When a vanadium-for-tantalum substitution in TaPdCu4 intermetallic in F-43m (1 in 4) is calculated with DFT-r2SCAN (remark: doubtful: the average over energy may be far from the value at the Fermi level itself, and can even change the other way), the density of states within about 0.4 eV of the Fermi level is 0.497 states/eV per atom.

We ran optB88-vdW on a neutral missing chlorine atom in a sheet of CaO4Cl2 (28-atom cell) (remark: doubtful) and found that its ionization energy is 4.35 eV.

When a (10-10)-oriented beta-HCoO2 surface (4.9 Å film) is calculated with DFT-r2SCAN, the surface energy is 2.75 J/m2.

When the (100) face of LiCaBi intermetallic in Pnma (11.5 Å film) is calculated with HSEsol, the computed band gap is 0.86 eV.

When a neutral missing germanium atom (next to 2 Si and 2 Sn) in SnSiGe2 in Pm (32-atom cell, from the pure elements) is calculated with DFT-r2SCAN, the formation energy is 2.13 eV.

We ran DFT-r2SCAN on the zirconium copper nitride Zr3CuN in Cmcm and found that its formation energy is -0.96 eV/atom.

We ran WC on a neutral missing gold atom in gold aluminum sulfide AuAlS2 in R-3m (64-atom cell, from the pure elements) (remark: doubtful: it includes the strain energy of another functional's geometry) and found that its formation energy is 0.98 eV.

When the (010) face of Ta5Mo3 intermetallic in C2/m (4.8 Å film) is calculated with DFT-r2SCAN, the work function is 3.64 eV.

We ran SevenNet-l3i5 (machine-learned potential) on the (100) face of gold antimonide Au8Sb in I4/mmm (8.9 Å film) and found that its surface energy is 0.74 J/m2.

We ran DFT-PBEsol on Ca2ScPd3 intermetallic in P4/mmm and found that its density of states within about 0.2 eV of the Fermi level is 0.573 states/eV per atom.

We ran DFT (LDA) on a (110) film of Ba2AuP (about 8 Å thick (on the ordered crystal's own axes), with As for the outermost P) and found that its computed smallest direct gap is 0.224 eV.

We ran WC on an oxygen-for-phosphorus substitution in In5P2AsSb2 in Cm (1 in 6) (remark: doubtful: it includes the strain energy of another functional's geometry) and found that its substitution energy is -0.88 eV.

We ran DFT-HSE06 on an antimony-for-sulfur substitution in potassium dithiomolybdate in C2/c (1 in 8) (remark: doubtful: a missing or small moment may come from starting with too little spin, or none) and found that its computed widest gap near the Fermi level is 0.926 eV, its computed gap between filled and empty levels is 0.000 eV, its net spin moment of the cell is 0.000 μB and its largest spin moment on one atom is 0.000 μB.

When a sodium-for-calcium substitution in anhydrite III (calcium sulfate) in P6_422 (1 in 6) is calculated with DFT-r2SCAN, the lattice constant a is 6.980 Å, the lattice constant c is 6.318 Å, the mean distance from the doped site to its 8 nearest neighbours is 2.508 Å and the change in volume per atom is 0.444 %.

When a (110)-oriented lithium iodide surface in Fm-3m (8.4 Å film) is calculated with DFT-PBEsol, the surface energy is 0.22 J/m2.

We ran DFT-r2SCAN on the (110) face of Hf5Zn3 intermetallic in P4/mmm (6.8 Å film) and found that its density of states within about 0.2 eV of the Fermi level is 0.812 states/eV per atom.

We ran DFT-PBEsol on a neutral missing mercury atom (next to 4 Se) in CdHg3Se2Te2 in R3m (32-atom cell, from the pure elements) and found that its formation energy is 1.64 eV.

We ran DFT-PBEsol on a (100) film of InGa3 (about 8 Å thick ({110} on the underlying tetragonal axes)) and found that its lattice constant a is 4.068 Å, its lattice constant b is 9.565 Å, its mean distance to the nearest neighbour is 2.877 Å and its height between the outermost atoms is 6.875 Å.

When the (110) surface of ZrPtCuAl in F-43m (8.9 Å film) is calculated with PET-OMAD-S (machine-learned potential), the surface energy is 1.55 J/m2.

We ran rVV10 on a sheet of molybdenum dichloride dioxide in Pmc2_1 (2 layers) and found that its electron affinity is 6.04 eV.

When C substituting for S in TiS2 in I41/amd (1 in 16) is calculated with DFT-HSE06 (remark: doubtful: it includes the strain energy of another functional's geometry), the substitution energy is 5.16 eV.

We ran r2SCAN+rVV10 on the hafnium oxide Hf2O in Pnnm and found that its density of states within about 0.4 eV of the Fermi level is 0.316 states/eV per atom.

We ran DFT-HSE06 on a sheet of palladium tantalum telluride PdTa2Te6 in C2/m (2 layers) and found that its computed band gap is 0.00 eV.

We ran rev-vdW-DF2 on D019 Ti3Sn and found that its computed band gap is 0.00 eV.

When a tellurium-for-sulfur substitution in BaMgS2O8 in R-3 (1 in 8) is calculated with GW (G₀W₀@r2SCAN), the computed widest gap near the Fermi level is 6.930 eV and the computed gap between filled and empty levels is 6.930 eV.

We ran SG4 on a (101)-oriented ThAsS surface in P4/nmm (3.6 Å film) (remark: doubtful: it includes the strain energy of another functional's geometry) and found that its surface energy is 1.05 J/m2.

When As substituting for Ge (site 2 of 8) in Sn7SiGe8 in P1 (1 in 16) is calculated with DFT-r2SCAN, the lattice constant a is 4.304 Å, the lattice constant b is 7.422 Å, the lattice constant c is 14.63 Å, the mean distance from the doped site to its 4 nearest neighbours is 2.690 Å and the change in volume per atom is 0.506 %.

We ran HISS on the (100) face of LaRhNiGa2 intermetallic in P4/nmm (6.4 Å film) (remark: doubtful) and found that its density of states within about 0.2 eV of the Fermi level is 0.490 states/eV per atom.

When the (10-10) face of palladium thallium fluoride PdTl2F6 in P-3m1 (10.2 Å film) is calculated with DFT-HSE06, the electron affinity is 4.18 eV.

When Ba2Ti5O9 in P4/mmm is calculated with DFT-r2SCAN, the density of states within about 0.4 eV of the Fermi level is 0.342 states/eV per atom.

We ran DFT-r2SCAN on Sr2Zn4GaSn3 in P-4m2 and found that its density of states within about 0.4 eV of the Fermi level is 0.245 states/eV per atom.

We ran r2SCAN+D3(BJ) on CaCu2Bi2O4Se2 in I4/mmm and found that its density of states within about 0.4 eV of the Fermi level is 0.499 states/eV per atom.